methylated amorphous SiO2 (a model of SiOCH), with 2.8 Si-CH3 and 1.4 OH per nm², (3-aminopropyl)triethoxysilane adsorbed, 1.45 nm² cell by optB88-vdW//r2SCAN+rVV10 (remark: not checked against measurements; one patch of a glass that a learned potential made; the slab may have a lower form) => adsorption energy for molecular (undissociated) adsorption, negative if favorable -1.66 eV
bilayer PtS2 (antiparallel, AbC AcB stacking), biaxial strain of -2%, stacking sequence read from the bottom up, capital letters denote anions by rev-vdW-DF2 (remark: not checked against measurements) => valence-band maximum (VBM) vs. vacuum above the slab -5.985 eV, CBM energy referenced to the top-surface vacuum level -4.857 eV
substitutional S on Si sites at the Σ11 (113)[1-10] STGB in fluorite CoSi2, boundary loaded with 2.13 solute atoms per nm² by r2SCAN + Landauer transport (remark: this method missed its lab check on pure metals' clean boundaries; may not be converged) => solute-induced increase in specific grain boundary resistance 0.81 fΩ m², areal resistance 2.80 fΩ m², electron reflection coefficient R (mean) 69.2 %, Landauer conductance per unit cross-sectional area 0.2474 ×10¹⁵ S/m²
amorphous In-Zn oxide (In:Zn = 1:1), In atom (bonded to 5 O and 1 H; to 6 O without the defect; 2.27 Å from the defect) at an O vacancy holding two H (charge 0; as two H on metals; the missing O was bonded to 4 In; nearest metals In at 2.1 Å, In at 2.1 Å, In at 2.3 Å, In at 2.5 Å and In at 3.5 Å) by LAK on r2SCAN geometries (remark: such values missed their lab check, which had only other elements; a learned potential made the glass; includes a lasting rearrangement of the glass) => indium-115 quadrupolar coupling C_Q 197 MHz
gas-phase ion-pair formation e⁻ + Ni(NMe2)2 → Ni(NMe2)⁺ + NMe2⁻ + e⁻ by r2SCAN-D4//ωB97X-D3(BJ) (remark: not checked against measurements; a ground state's spin is unsure) => thermodynamic threshold (T = 0 K) 9.40 eV
melt-quenched amorphous InGaZnO4 (quench rate 3 K/ps), O atom (bonded to 2 In and 2 Ga at 1.99 to 2.24 Å), defect-free, melt-quenched sample 8 by r2SCAN (remark: such values missed their lab check; a learned potential made the glass; the sign means little, as η is near 1) => nuclear quadrupole coupling constant C_Q of ¹⁷O -1.95 MHz, quadrupolar asymmetry 0.93
a-TiO2 (4.1 OH/nm²), reaction O-H* + Ru(EtCp)2 → O-Ru(EtCp)* + EtCpH (Ru(EtCp)2 = bis(ethylcyclopentadienyl)ruthenium) at a full inhibitor layer of acetylacetone (enol) (bound by Hacac + OH* → C5H7O2* + H2O; 2.0 per nm²), less one molecule per cell,, in-plane cell area 1.46 nm², pressure of the gas 10 Pa by transition-state theory on optB88-vdW//r2SCAN+rVV10 (remark: not checked against measurements; one patch of a glass that a learned potential made; with estimated vibrations) => log₁₀ of the net reaction rate per surface site (s⁻¹) at 150 °C, side reactions ignored -15.0, log₁₀ of the net reaction rate per surface site (s⁻¹) at 250 °C, side reactions ignored -12.4, log₁₀ of the net reaction rate per surface site (s⁻¹) at 350 °C, side reactions ignored -10.7
S replacing Si at the (211) twin in C11b-structured WSi2, solute coverage of one atom per 0.85 nm² by PBEsol (remark: not checked against measurements) => Rice-Wang strengthening energy per solute atom (positive = strengthening, negative = embrittling), solute in its most stable site on either fracture surface -1.48 eV
solution-phase reaction SiF(NHSiH3)3 + NH2OH → SiF(ONH2)(NHSiH3)2 + SiH3(NH2) (solvent: water), un-ionized molecules at 1 M in pure water, without explicit solvation by LC-ωPBE-D3(BJ)/SMD//B3LYP-D4 (remark: checked against only a few measurements) => reaction Gibbs energy ΔrG at 25 °C -12.7 kJ mol⁻¹
Ga-doped rutile TiO2 with 2 Ga replacing Ti and 1 O vacancy per 8 formula units, lowest-energy arrangement considered, (101) film with in-plane lattice parameters fixed to those of IrO2, SG P1 by LDA (remark: not checked against measurements; for one orientation of the dopants) => strain energy E_strain relative to the zero-stress cell 7.7 meV per formula unit, average biaxial stress (+ tensile, − compressive) -2.9 GPa, in-plane strain imposed via the basal lattice parameter (positive = tensile) -2.42 %, film in-plane strain set through cell parameter c (positive in tension) 6.58 %
reaction MoOCl4* + Si* → MoOCl3* + SiCl* on Mo/Si-terminated tetragonal MoSi2(110) by rev-vdW-DF2 (remark: this method missed its lab check; the barrier may be too low, as DFT didn't follow the whole path) => activation energy relative to the separately adsorbed reactants 0.86 eV
individual copper atom adsorbed on Si(111) whose outermost atoms are each terminated by one hydrogen atom by transition-state theory on r2SCAN+rVV10 (remark: this method missed its lab check on barriers; the adatom is metastable, as it's lower once it enters or rearranges the surface) => hopping rate per path in the easiest direction at 25 °C 9.6e+10 s⁻¹